Computed values

TaWRh2Si2 in P21/m / DFT-r2SCAN / E_f -0.66 eV atom⁻¹
Mg₆AuGa₂ in P-62c / DFT-r2SCAN / E_f -0.28 eV atom⁻¹